InSiHS (space group P21/m) by r2SCAN+rVV10 => mean electron effective mass 0.36 m_e